First-principles data

compound & symmetry & theory & result \\
\hline
Rb$_{2}$ZnGeSe$_{4}$ & I-42m & r²SCAN + SOC & spin splitting ΔE$_{VB}$ 0.00 meV; spin splitting of the conduction band 0.00 meV \\
RbAgThS$_{3}$ & Cmcm & r²SCAN + SOC & spin splitting ΔE$_{VB}$ 0.00 meV; VB spin-splitting coefficient α 0.00 eV Å; spin splitting of the conduction band 0.00 meV; spin-splitting coefficient α$_{CB}$ 0.00 eV Å \\
K$_{2}$NaAlBi$_{2}$ & Ibam & r²SCAN + SOC & spin splitting ΔE$_{VB}$ 0.00 meV; VB spin-splitting coefficient α 0.00 eV Å; spin splitting of the conduction band 0.00 meV; spin-splitting coefficient α$_{CB}$ 0.00 eV Å \\
Sr$_{3}$CaBi$_{2}$O$_{9}$ & P-1 & r²SCAN + SOC & spin splitting ΔE$_{VB}$ 0.00 meV; VB spin-splitting coefficient α 0.00 eV Å; spin splitting of the conduction band 0.00 meV; spin-splitting coefficient α$_{CB}$ 0.00 eV Å \\
RbYSe$_{2}$ & P6$_{3}$/mmc & r²SCAN + SOC & spin splitting ΔE$_{VB}$ 0.00 meV; VB spin-splitting coefficient α 0.00 eV Å; spin splitting of the conduction band 0.00 meV; spin-splitting coefficient α$_{CB}$ 0.00 eV Å \\
RbIn$_{2}$AcCl$_{6}$ & R3 & r²SCAN + SOC & spin splitting ΔE$_{VB}$ 6 meV; spin splitting of the conduction band 65 meV; spin-splitting coefficient α$_{CB}$ 0.34 eV Å \\
KBe$_{2}$B$_{2}$O$_{4}$(BO$_{3}$) & Pmn2$_{1}$ & r²SCAN + SOC & spin splitting ΔE$_{VB}$ 3 meV; spin splitting of the conduction band 0.00 meV \\
C$_{12}$H$_{15}$NO$_{4}$S & P-1 & r²SCAN + SOC & spin splitting ΔE$_{VB}$ 0.00 meV; VB spin-splitting coefficient α 0.00 eV Å; spin splitting of the conduction band 0.00 meV; spin-splitting coefficient α$_{CB}$ 0.00 eV Å \\
C$_{12}$H$_{12}$Na$_{2}$O$_{14}$Rb$_{2}$ & P-1 & r²SCAN + SOC & spin splitting ΔE$_{VB}$ 0.00 meV; VB spin-splitting coefficient α 0.00 eV Å; spin splitting of the conduction band 0.00 meV; spin-splitting coefficient α$_{CB}$ 0.00 eV Å \\
SrZnCr$_{2}$O$_{8}$ & R-3 & r²SCAN + SOC & spin splitting ΔE$_{VB}$ 0.00 meV; VB spin-splitting coefficient α 0.00 eV Å; spin splitting of the conduction band 0.00 meV; spin-splitting coefficient α$_{CB}$ 0.00 eV Å \\
Ba2SbI & R-3m & r²SCAN + SOC & spin splitting ΔE$_{VB}$ 0.00 meV; VB spin-splitting coefficient α 0.00 eV Å; spin splitting of the conduction band 0.00 meV; spin-splitting coefficient α$_{CB}$ 0.00 eV Å \\
K4P2O7 & P63/mmc & r²SCAN + SOC & spin splitting ΔE$_{VB}$ 0.00 meV; VB spin-splitting coefficient α 0.00 eV Å; spin splitting of the conduction band 0.00 meV; spin-splitting coefficient α$_{CB}$ 0.00 eV Å \\